Simulation summary

HgZn$_{2}$SSe$_{2}$ (I$\bar{4}$m2) by PET-OMat-S (machine-learned potential) => lowest optical phonon at the zone centre (negative if imaginary) 32.79 cm⁻¹, mean lattice thermal conductivity at 300 K 1.686 W/(m K), lattice thermal conductivity across the c axis at 300 K 2.025 W/(m K), mean lattice thermal conductivity at 300 K with a single isotope of each element 1.708 W/(m K)